Formula	System	Functional	Remark	Result
HCN on NbSi2(10-12) with Si termination and an Cl precoverage of 3.9 per nm²	A = 1.53 nm²	rev-vdW-DF2	-	Bader charge on the adsorbate (net) -2.19 e; adsorption-induced work function change 0.14 eV; highest adsorbate normal-mode frequency (harmonic approximation) 3035 cm-1
hydroxylated α-cristobalite SiO2(101) (single silanols, 4.9 OH/nm²)	band of the bend of OH bonded to Si (mixed with the Si-O stretch of OH bonded to Si; motion of the slab's own bonds; the higher in wavenumber of 2 such; 4 modes per cell) at the reacting site before the step O-SiMe3* + WF6 → O-WF5* + SiMe3F (earlier: SiMe3(NMe2) binds at O-H and loses NMe2 as HNMe2), simulation cell of 1.6 nm²	r2SCAN+rVV10	-	relative contribution of the named vibration to the band 55 %
gaseous Mn(EtCp)2	name: bis(ethylcyclopentadienyl)manganese	G0W0@ωB97X-D3(BJ)//ωB97X-D3(BJ)	not checked against measurements; a ground state's spin is unsure	electron binding energy of occupied level 1, numbered downward from the highest with degenerate levels taken together 6.3 eV; electron binding energy of occupied level 2, numbered downward from the highest with degenerate levels taken together 6.7 eV; electron binding energy of occupied level 3, numbered downward from the highest with degenerate levels taken together 7.1 eV; electron binding energy of occupied level 4, numbered downward from the highest with degenerate levels taken together 7.6 eV; electron binding energy of occupied level 5, numbered downward from the highest with degenerate levels taken together 8.0 eV; electron binding energy of occupied level 6, numbered downward from the highest with degenerate levels taken together 8.4 eV
amorphous Si3N4 with NH2 and NH surface densities of 4.3 and 4.3 nm⁻²	etch step (*N)3SiF + HF(g) → (*N)2SiF2 + *NH (HF breaking the Si-N back bond), at the silicon atom that originally has one 1.61 Å Si-F bond and 1.74, 1.74 and 1.75 Å Si-N bonds, losing the 1.75 Å bond, 1.16 nm² per cell	transition-state theory on HSE06-D3(BJ)//r2SCAN+rVV10	r2SCAN+rVV10 missed its lab check on barriers; a proton is already shared or passed in the adsorbed state; its edge-sharing tetrahedra may be unusually reactive; one patch of a glass that a learned potential made; one site of one small amorphous model; the surface is metastable, as it has a lower form	log10 of the rate constant in s⁻¹ for passage from the adsorbed state through the TS at 25 °C -22.2; log10 of the rate constant in s⁻¹ for passage from the adsorbed state through the TS at 250 °C -7.1; log10 of the rate constant in s⁻¹ for passage from the adsorbed state through the TS at 600 °C 0.9